First-principles data

Compound, System, Method, Remark, Result
ZnIn₂S₄, "2D form, two layers, parallel, S over a deeper S", DFT-LDA, doubtful, mean density of states in a window of roughly ±0.2 eV centred on EF 0.130 states/eV per atom
VSSe, "2D form, two layers, parallel, Se over S", LDA (VWN), -, mean density of states in a window of roughly ±0.2 eV centred on EF 0.845 states/eV per atom; maximum site-projected spin moment 0.000 μB
TaS₂, 2D form, r2SCAN+D3(BJ), -, mean density of states in a window of roughly ±0.2 eV centred on EF 0.509 states/eV per atom
Ta₂SiS₂, "2D form, two layers, parallel, S over S", PBE+D3(BJ), -, mean density of states in a window of roughly ±0.2 eV centred on EF 0.345 states/eV per atom; interlayer binding energy Eb of the two sheets 0.390 J/m^2
TaSe₂, "2D form, two layers, turned 180°, Se over Ta", GGA-PBE, -, mean density of states in a window of roughly ±0.2 eV centred on EF 0.802 states/eV per atom
NbS₂, "2D form, two layers, parallel, S over Nb", PBE+D3(BJ), -, mean density of states in a window of roughly ±0.2 eV centred on EF 0.848 states/eV per atom; interlayer binding energy Eb of the two sheets 0.523 J/m^2
TiSSe, "2D form, two layers, turned 180°, Se over Se", r2SCAN meta-GGA, -, mean density of states in a window of roughly ±0.2 eV centred on EF 0.196 states/eV per atom
HfSTe, "2D form, two layers, parallel, Te over Hf", PBE+D3(BJ), -, mean density of states in a window of roughly ±0.2 eV centred on EF 0.215 states/eV per atom; interlayer binding energy Eb of the two sheets 0.378 J/m^2
FeBr₂, "2D form, two layers, turned 180°, Br over Br", DFT-LDA, -, mean density of states in a window of roughly ±0.2 eV centred on EF 0.872 states/eV per atom; spin polarization P close to the Fermi level -99.99 %; maximum site-projected spin moment 3.479 μB; interlayer binding energy Eb of the two sheets 0.097 J/m^2
HfSeTe, "2D form, two layers, turned 180°, Te over Hf", DFT-LDA, -, mean density of states in a window of roughly ±0.2 eV centred on EF 0.239 states/eV per atom
CdSiSeTe₂, "2D form, two layers, turned 180°, Te over Si", GGA-PBEsol, doubtful, mean density of states in a window of roughly ±0.2 eV centred on EF 0.377 states/eV per atom
VTe₂, "2D form, two layers, turned 180°, Te over V", DFT-LDA, doubtful, mean density of states in a window of roughly ±0.2 eV centred on EF 0.757 states/eV per atom; spin polarization P close to the Fermi level -8.13 %
CoTe₂, "2D form, two layers, turned 180°, Te over Te", DFT-LDA, -, mean density of states in a window of roughly ±0.2 eV centred on EF 0.626 states/eV per atom
FeI2, "sheet, two layers, parallel, I over I", r2SCAN meta-GGA, -, mean density of states in a window of roughly ±0.2 eV centred on EF 0.890 states/eV per atom; spin polarization P close to the Fermi level -100 %; maximum site-projected spin moment 3.504 μB
AuInSe₂, "2D form, two layers, turned 180°, Au over Se", DFT-LDA, -, mean density of states in a window of roughly ±0.2 eV centred on EF 0.153 states/eV per atom
SnTe₂, "2D form, two layers, turned 180°, Te over Te", DFT-LDA, doubtful, mean density of states in a window of roughly ±0.2 eV centred on EF 0.508 states/eV per atom
InPN₂, "2D form, two layers, parallel, N over N", PBE+D3(BJ), -, mean density of states in a window of roughly ±0.2 eV centred on EF 0.214 states/eV per atom; interlayer binding energy Eb of the two sheets 0.389 J/m^2
B₂S₂Te, "2D form, two layers, parallel, S over a deeper S", revPBE+D3(BJ), -, mean density of states in a window of roughly ±0.2 eV centred on EF 0.289 states/eV per atom
CrSe2, "sheet, two layers, parallel, Se over Cr", r2SCAN+rVV10, -, mean density of states in a window of roughly ±0.2 eV centred on EF 0.587 states/eV per atom; spin polarization P close to the Fermi level 68.85 %; maximum site-projected spin moment 2.632 μB; interlayer binding energy Eb of the two sheets 0.347 J/m^2
In₂Te₃, 2D form, LDA (VWN), -, mean density of states in a window of roughly ±0.2 eV centred on EF 0.413 states/eV per atom
ZrCl, "2D form, two layers, turned 180°, Cl over Cl", PBE+D2, doubtful, mean density of states in a window of roughly ±0.2 eV centred on EF 0.243 states/eV per atom
TiSe₂, 2D form, MS2, -, mean density of states in a window of roughly ±0.2 eV centred on EF 0.255 states/eV per atom
NbSSe, 2D form, GGA-PBEsol, -, mean density of states in a window of roughly ±0.2 eV centred on EF 0.896 states/eV per atom
TaSTe, "2D form, two layers, turned 180°, S over Te", PW91, -, mean density of states in a window of roughly ±0.2 eV centred on EF 0.767 states/eV per atom
HgGeSe₂, "2D form, two layers, turned 180°, Se over a hollow", r2SCAN meta-GGA, -, mean density of states in a window of roughly ±0.2 eV centred on EF 0.172 states/eV per atom
Ge₂P₂Te, "2D form, two layers, parallel, P over Ge", PBE+D3, -, mean density of states in a window of roughly ±0.2 eV centred on EF 0.385 states/eV per atom
VS2, "sheet, two layers, turned 180°, S over V", DFT-LDA, -, mean density of states in a window of roughly ±0.2 eV centred on EF 0.893 states/eV per atom; spin polarization P close to the Fermi level -9.09 %; maximum site-projected spin moment 0.271 μB
GaSb, "2D form, two layers, parallel, Sb over Ga", r2SCAN+D3(BJ), -, mean density of states in a window of roughly ±0.2 eV centred on EF 0.386 states/eV per atom; interlayer binding energy Eb of the two sheets 0.413 J/m^2
Ce2TeI2, sheet, LDA (VWN), -, mean density of states in a window of roughly ±0.2 eV centred on EF 3.403 states/eV per atom; spin polarization P close to the Fermi level 83.20 %; maximum site-projected spin moment 1.010 μB
Al₂GeI₂, 2D form, DFT-LDA, -, mean density of states in a window of roughly ±0.2 eV centred on EF 0.221 states/eV per atom
TiS₂, "2D form, two layers, turned 180°, S over Ti", PBE+D3(BJ), doubtful, mean density of states in a window of roughly ±0.2 eV centred on EF 0.141 states/eV per atom
In2GaSe4, "sheet, two layers, parallel, Se over Se", DFT-LDA, -, mean density of states in a window of roughly ±0.2 eV centred on EF 0.439 states/eV per atom